Simulation summary

* aqueous [CrCl2(OH)(H2O)3], octahedral, quartet: B3LYP-D4/C-PCM with 12 explicit outer waters mean bond length from Cr to Cl 2.391 Å, mean bond length from Cr to hydroxide 1.908 Å, mean bond length from Cr to water 2.048 Å, number of hydrogen bonds donated to the outer waters 7, number of hydrogen bonds accepted from the outer waters 6
* aqueous [CrCl6]³⁻, octahedral, quartet: B3LYP-D4/C-PCM with 12 explicit outer waters mean bond length from Cr to Cl 2.407 Å, number of hydrogen bonds donated to the outer waters 0.00, number of hydrogen bonds accepted from the outer waters 13